DFT results

amorphous SiO₂ with a surface OH concentration of 4.1 per nm², reaction O-H* + (O)2TaCl3* → (O)3TaCl2* + HCl (later ligand exchange; following O-H* + TaCl5 → O-TaCl4* + HCl and then O-H* + O-TaCl4* → (O)2TaCl3* + HCl; the grafted Ta is bonded to two O of the surface), 1.45 nm² surface cell by r²SCAN+rVV10 (remark: may be largely strain; one patch of a glass that a learned potential made) → interatomic distance of the newly created Ta-O bond in the reaction product 1.93 Å